Calculated properties

When Mo(NH2)(PF3)3 adsorbed on Mo/N-terminated β-Mo2N(001) is calculated with rev-vdW-DF2, the Mo-N bond length within the adsorbate is 2.21 Å.

When MoN(CO)/Mo(110) is calculated with rev-vdW-DF2, the Mo-N bond length within the adsorbate is 2.04 Å.